1. InN (0001) surface, 2×2, In adatoms, otherwise adsorbate-free, neutral B atom on In's site, 1.30 nm² cell: r2SCAN+rVV10 (remark: includes a rearrangement of the surface) mean length of the B atom's bonds to the host (in an adatom's place) 2.08 Å, mean length of the B atom's bonds to the host (in the top atomic layer (a site that bears an adatom)) 1.53 Å